Computed values

According to r2SCAN+rVV10, Li/Ta co-substituted GaN in the layered hexagonal phase, kept flat, with cation-site fractions of 16.7% and 16.7%, respectively (stress-free, one quasi-random Ga32Li8Ta8N48 cell) has an effective coordination number of Ga of 3.7, an average length of bonds to Ga of 1.959 Å, an effective coordination number of Li of 4.1, an average length of bonds to Li of 2.087 Å, an effective coordination number of Ta of 4.2 and an average length of bonds to Ta of 1.979 Å.